DFT results

RPBE run on Nb-Ga compound Nb5Ga4 (P63/mcm, No. 193), (10-10)-oriented surface finished: DFT-RPBE adsorption energy E_ads of C = 0.94 eV
r2SCAN run on Ce-Cu-Sn compound CeCu2Sn2 (P4/nmm, No. 129) finished: elongation of the equilibrium morphology = 1, flatness of the equilibrium crystal shape = 1.02, average surface energy of the equilibrium crystal shape = 1.02 J/m², energy of formation for a particle 5 nanometres in size = -0.275 eV/atom, sphericity of the Wulff shape = 0.96, area fraction of {001} facets in the Wulff shape = 1.9 %
r2SCAN run on Zr-Ru-Pd compound Zr4RuPd (I422, No. 97), (3 3 2)-oriented surface finished: surface energy γ = 1.70 J/m²
r²SCAN+rVV10 run on V-Mo-Al compound V5Mo4Al (P4/mmm, No. 123) (remark: 56% if the elements aren't told apart) finished: fraction of the Wulff shape covered by the predominant {hkl} family = 28 %
r²SCAN+rVV10 run on AlSrSiN3 (Cc, No. 9) finished: calculated band gap = 3.83 eV
r2SCAN run on Sr5Fe5O14 (Pmmm), (001) surface finished: surface energy γ = 1.17 J/m²
HSE06 run on ordered InTe0.5Se0.5 (P-6m2, No. 187) finished: calculated direct band gap = 0.70 eV
r²SCAN+rVV10 run on nickel vanadium oxide NiV9O15 (P-1, No. 2) finished: shear modulus G = 76 GPa, modulus of elasticity in tension = 207 GPa